Computed values

## β-Si3N4 in P63/m, interstitial Al
DD-RSH-CAM results
closest aluminum–nitrogen distance, charge state +3: 2.25 angstrom
closest aluminum–nitrogen distance, charge state +2: 2.12 angstrom
closest aluminum–nitrogen distance, charge state +1: 1.74 angstrom
closest aluminum–nitrogen distance, charge state -3: 1.84 angstrom
closest aluminum–nitrogen distance, charge state -4: 1.84 angstrom
closest aluminum–nitrogen distance, charge state -5: 1.89 angstrom